DFT results

| Crystal | Symmetry | System | Method | avg. 1NN radial relaxation around the defect (+ outward, − inward) [angstrom] | Maximum host-atom displacement [angstrom] |
|---|---|---|---|---|---|
| rhombohedral In2TeSe | #160 | neutral Se_{Te}, simulation box of 28 atoms | r2SCAN+D3(BJ) | -0.062 | 0.078 |
| defect chalcopyrite cadmium gallium selenide | - | neutral Cd_{Ga} (site 2 of 2), simulation box of 35 atoms | r2SCAN meta-GGA | 0.199 | 0.207 |